hydroxylated anatase TiO2(001), with 4.7 terminal OH per nm², I atom (bonded to Hf, and to Ti of the surface; one of 3 alike) of intact adsorbed HfI4, coverage 0.78 per nm²
functional: r2SCAN+rVV10
remark: the real surface's full reconstruction is left out
length of the I–Hf bond: 2.92 Å
d(I–Ti_surf): 3.07 Å
height relative to the topmost heavy atom of the surface before adsorption: 1.2 Å

clean CoSi2(111) surface with Si–Co–Si trilayer termination, I atom (bonded to Hf; one of 2 alike) of intact adsorbed HfI4, surface concentration Γ = 0.91 nm⁻²
functional: r2SCAN+rVV10
remark: at best metastable, as a reacted form is lower
length of the I–Hf bond: 2.70 Å
height relative to the topmost heavy atom of the surface before adsorption: 3.6 Å